DFT results

r2SCAN with half a core hole predicts that an O atom (neighbours In at 2.00 Å (which has 5 O), In at 2.02 Å (5 O), In at 2.07 Å (6 O)) in amorphous oxide with a metal composition of In:Ga:Zn = 3:1:1 (pristine structure from quench run 7, 1 eV line broadening, absolute energy scale set by the measured peak of ZnO) (remark: such values missed their lab check; a learned potential made the glass) has an onset energy of the oxygen K-edge NEXAFS spectrum at the 0.25 Mb level of 531.16 eV, an E_centroid (O K-edge XAS, 528–548 eV) of 538.91 eV, an O K-edge XAS peak position (1st of 2 peaks) of 533.3 eV and an E_peak (O K-edge XAS, 2nd of 2 peaks) of 539.6 eV.
LAK with a full core hole on r2SCAN geometries predicts that an O atom (neighbours Ga at 1.85 Å (which has 4 O), Ga at 1.94 Å (5 O), Ga at 2.01 Å (5 O)) in amorphous Ga-Zn oxide (Ga:Zn = 1:1) (defect-free, quenched sample 2, 1 eV broadening, energy scale calibrated to ZnO's measured peak) (remark: such values missed their lab check; a learned potential made the glass) has an onset energy of the oxygen K-edge NEXAFS spectrum at the 0.25 Mb level of 532.42 eV, an E_centroid (O K-edge XAS, 528–548 eV) of 538.82 eV, an O K-edge XAS peak position (1st of 4 peaks) of 534.0 eV, an E_peak (O K-edge XAS, 2nd of 4 peaks) of 536.9 eV, a photon energy at the 3rd of 4 O K-edge absorption maxima of 540.1 eV and an O K-edge XAS peak position (4th of 4 peaks) of 541.5 eV.
LAK with a full core hole on r2SCAN geometries predicts that an O atom (of a hydroxyl; neighbours Zn at 2.03 Å (which has 3 O), In at 2.23 Å (6 O); H at 0.985 Å; 0.98 Å from the defect) at interstitial H (charge +1; as a hydroxyl; nearest metals Zn at 2.4 Å, In at 2.6 Å, Zn at 2.8 Å, Ga at 3.2 Å and Ga at 3.4 Å) in amorphous oxide with a metal composition of In:Ga:Zn = 3:2:1 (1 eV line broadening, absolute energy scale set by the measured peak of ZnO) (remark: such values missed their lab check; a learned potential made the glass) has an onset energy of the oxygen K-edge NEXAFS spectrum at the 0.25 Mb level of 533.00 eV, an E_centroid (O K-edge XAS, 528–548 eV) of 539.08 eV, an O K-edge XAS peak position (1st of 3 peaks) of 534.7 eV, an E_peak (O K-edge XAS, 2nd of 3 peaks) of 538.7 eV and a photon energy at the 3rd of 3 O K-edge absorption maxima of 545.4 eV.
r2SCAN with a full core hole gives an O atom (of a hydroxyl; neighbours In at 2.13 Å (which has 6 O), In at 2.24 Å (6 O); H at 0.975 Å; 0.98 Å from the defect) at interstitial H (charge +1; as a hydroxyl; nearest metals In at 2.6 Å, In at 2.6 Å, In at 2.8 Å, Zn at 2.9 Å and Zn at 3.1 Å) in non-crystalline In-Zn oxide of metal composition In:Zn = 1:1 (1 eV line broadening, absolute energy scale set by the measured peak of ZnO) (remark: such values missed their lab check; a learned potential made the glass) an onset energy of the oxygen K-edge NEXAFS spectrum at the 0.25 Mb level of 533.05 eV, an E_centroid (O K-edge XAS, 528–548 eV) of 538.96 eV and a position of the only O K-edge absorption peak of 537.0 eV.
r2SCAN with half a core hole predicts that an O atom (neighbours In at 2.07 Å (which has 5 O), In at 2.07 Å (5 O), In at 2.15 Å (6 O)) in amorphous In-Ga-Zn oxide (In:Ga:Zn = 10:1:1) (defect-free, quenched sample 6, rearranged to a lower form, 1 eV broadening, energy scale calibrated to ZnO's measured peak) (remark: such values missed their lab check; a learned potential made the glass) has an onset energy of the oxygen K-edge NEXAFS spectrum at the 0.25 Mb level of 531.07 eV, an E_centroid (O K-edge XAS, 528–548 eV) of 538.35 eV, an O K-edge XAS peak position (1st of 3 peaks) of 533.1 eV, an E_peak (O K-edge XAS, 2nd of 3 peaks) of 535.8 eV and a photon energy at the 3rd of 3 O K-edge absorption maxima of 539.7 eV.
LAK with a full core hole on r2SCAN geometries gives an O atom (neighbours Zn at 1.96 Å (which has 4 O), In at 2.17 Å (5 O), In at 2.18 Å (6 O), In at 2.27 Å (5 O)) in InGaZnO₄ in a low-density amorphous state at 4.75 g/cm³ (pristine structure from quench run 8, 1 eV line broadening, absolute energy scale set by the measured peak of ZnO) (remark: such values missed their lab check; a learned potential made the glass) an onset energy of the oxygen K-edge NEXAFS spectrum at the 0.25 Mb level of 531.50 eV, an E_centroid (O K-edge XAS, 528–548 eV) of 538.30 eV, an O K-edge XAS peak position (1st of 3 peaks) of 533.1 eV, an E_peak (O K-edge XAS, 2nd of 3 peaks) of 535.4 eV and a photon energy at the 3rd of 3 O K-edge absorption maxima of 537.1 eV.
r2SCAN with half a core hole predicts that an O atom (neighbours Ga at 1.79 Å (which has 4 O), Zn at 1.87 Å (4 O), Zn at 1.93 Å (4 O)) in non-crystalline Ga-Zn oxide of metal composition Ga:Zn = 1:2 (pristine structure from quench run 2, 1 eV line broadening, absolute energy scale set by the measured peak of ZnO) (remark: such values missed their lab check; a learned potential made the glass) has an onset energy of the oxygen K-edge NEXAFS spectrum at the 0.25 Mb level of 532.33 eV, an E_centroid (O K-edge XAS, 528–548 eV) of 539.05 eV, an O K-edge XAS peak position (1st of 2 peaks) of 536.9 eV and an E_peak (O K-edge XAS, 2nd of 2 peaks) of 544.6 eV.
r2SCAN with half a core hole gives an O atom (neighbours Zn at 1.96 Å (which has 4 O), In at 2.16 Å (5 O), In at 2.31 Å (5 O), In at 2.38 Å (6 O); 2.37 Å from the defect) at an O vacancy (charge +2; the missing O was bonded to 4 In; nearest metals In at 2.0 Å, In at 2.1 Å, In at 2.3 Å, In at 2.6 Å and In at 3.4 Å) in amorphous In-Zn oxide (In:Zn = 2:1) (1 eV broadening, energy scale calibrated to ZnO's measured peak) (remark: such values missed their lab check; a learned potential made the glass) an onset energy of the oxygen K-edge NEXAFS spectrum at the 0.25 Mb level of 530.79 eV, an E_centroid (O K-edge XAS, 528–548 eV) of 538.09 eV, an O K-edge XAS peak position (1st of 4 peaks) of 534.0 eV, an E_peak (O K-edge XAS, 2nd of 4 peaks) of 535.3 eV, a photon energy at the 3rd of 4 O K-edge absorption maxima of 537.4 eV and an O K-edge XAS peak position (4th of 4 peaks) of 543.8 eV.
LAK with a full core hole on r2SCAN geometries predicts that an O atom (neighbours Ga at 1.92 Å (which has 4 O), Zn at 1.94 Å (4 O), Zn at 2.00 Å (4 O), Zn at 2.16 Å (4 O)) in amorphous Ga-Zn oxide (Ga:Zn = 2:1) (defect-free, quenched sample 4, 1 eV broadening, energy scale calibrated to ZnO's measured peak) (remark: such values missed their lab check; a learned potential made the glass) has an onset energy of the oxygen K-edge NEXAFS spectrum at the 0.25 Mb level of 532.28 eV, an E_centroid (O K-edge XAS, 528–548 eV) of 538.73 eV, an O K-edge XAS peak position (1st of 4 peaks) of 534.8 eV, an E_peak (O K-edge XAS, 2nd of 4 peaks) of 537.7 eV, a photon energy at the 3rd of 4 O K-edge absorption maxima of 541.7 eV and an O K-edge XAS peak position (4th of 4 peaks) of 544.8 eV.
LAK with a full core hole on r2SCAN geometries gives an O atom (neighbours Ga at 1.83 Å (which has 4 O), Zn at 1.92 Å (4 O), Zn at 1.92 Å (4 O); 3.45 Å from the defect) at an O vacancy (charge +2; the missing O was bonded to 4 Zn; nearest metals Zn at 2.2 Å, Zn at 2.5 Å, Zn at 2.6 Å, Ga at 3.3 Å and Ga at 3.6 Å) in amorphous oxide with a metal composition of In:Ga:Zn = 1:1:2 (1 eV line broadening, absolute energy scale set by the measured peak of ZnO) (remark: such values missed their lab check; a learned potential made the glass) an onset energy of the oxygen K-edge NEXAFS spectrum at the 0.25 Mb level of 532.08 eV, an E_centroid (O K-edge XAS, 528–548 eV) of 538.58 eV, an O K-edge XAS peak position (1st of 2 peaks) of 534.8 eV and an E_peak (O K-edge XAS, 2nd of 2 peaks) of 546.8 eV.
LAK with a full core hole on r2SCAN geometries gives an O atom (neighbours Ga at 1.88 Å (which has 4 O), Zn at 1.94 Å (4 O), Zn at 2.05 Å (4 O), Zn at 2.27 Å (4 O); 2.79 Å from the defect) at an O vacancy (charge +2; the missing O was bonded to 4 Zn; nearest metals Zn at 2.1 Å, Zn at 2.6 Å, Zn at 2.7 Å, Zn at 2.8 Å and Zn at 3.4 Å) in non-crystalline Ga-Zn oxide of metal composition Ga:Zn = 1:5 (1 eV line broadening, absolute energy scale set by the measured peak of ZnO) (remark: such values missed their lab check; a learned potential made the glass) an onset energy of the oxygen K-edge NEXAFS spectrum at the 0.25 Mb level of 531.65 eV, an E_centroid (O K-edge XAS, 528–548 eV) of 538.65 eV, an O K-edge XAS peak position (1st of 5 peaks) of 534.7 eV, an E_peak (O K-edge XAS, 2nd of 5 peaks) of 536.5 eV, a photon energy at the 3rd of 5 O K-edge absorption maxima of 538.1 eV and an O K-edge XAS peak position (4th of 5 peaks) of 541.5 eV.
LAK with a full core hole on r2SCAN geometries gives an O atom (neighbours Ga at 1.91 Å (which has 4 O), Zn at 2.03 Å (4 O), Ga at 2.13 Å (5 O), Ga at 2.21 Å (5 O); 3.1 Å from the defect) at an O vacancy (charge +2; the missing O was bonded to 2 Ga and 1 Zn; nearest metals Zn at 2.2 Å, Ga at 2.4 Å, Ga at 2.9 Å, Zn at 3.3 Å and Ga at 3.3 Å) in non-crystalline Ga-Zn oxide of metal composition Ga:Zn = 5:1 (1 eV line broadening, absolute energy scale set by the measured peak of ZnO) (remark: such values missed their lab check; a learned potential made the glass; includes a lasting rearrangement of the glass) an onset energy of the oxygen K-edge NEXAFS spectrum at the 0.25 Mb level of 532.43 eV, an E_centroid (O K-edge XAS, 528–548 eV) of 538.33 eV, an O K-edge XAS peak position (1st of 3 peaks) of 534.0 eV, an E_peak (O K-edge XAS, 2nd of 3 peaks) of 539.0 eV and a photon energy at the 3rd of 3 O K-edge absorption maxima of 541.0 eV.